Calculated properties

We ran LDA on neutral Se(S) (site 5 of 5) in ordered WS1.25Se0.75 (P1, No. 1) (24-atom cell, from the pure elements) (remark: doubtful: it includes the strain energy of another functional's geometry) and found that its formation energy is 0.7 eV.

When neutral O(i) in ordered ZrSi0.5Ge0.5O4 (I-4, No. 82) (24-atom cell, from the pure elements) is calculated with MACE-MPA-0 (machine-learned potential), the formation energy is 2.2 eV.

When a neutral O interstitial in Hf4TiN5 (I4/mmm) (50-atom cell, from the pure elements) is calculated with r2SCAN (remark: doubtful: it includes the strain energy of another functional's geometry), the formation energy is -0.3 eV.

When a neutral N vacancy in wurtzite GaN (P63mc) (36-atom cell, Ga-rich) is calculated with PET-OMat-S+D3(BJ) (machine-learned potential), the formation energy is 1.8 eV.

When neutral C(i) in graphite (carbon) (P63/mmc, No. 194) (36-atom cell, from the pure elements) is calculated with SCC-DFTB+LJ (tight binding) (remark: doubtful: it includes the strain energy of another functional's geometry), the formation energy is 8.4 eV.

When neutral Co(Ru) in Al4NiCoRu2 (R-3m, No. 166) (32-atom cell, from the pure elements) is calculated with PBEsol (remark: doubtful: it includes the strain energy of another functional's geometry), the formation energy is 0.5 eV.

When neutral V(In) (site 1 of 6) in ordered In0.75Ga0.25N (P3m1, No. 156) (48-atom cell, from the pure elements) is calculated with PBE (remark: doubtful: it includes the strain energy of another functional's geometry), the formation energy is 5.7 eV.

We ran PET-OMat-S (machine-learned potential) on a neutral Sn vacancy (10-fold site) in Zr2PtNiSn2 (R3m) (24-atom cell, from the pure elements) and found that its formation energy is 4.2 eV.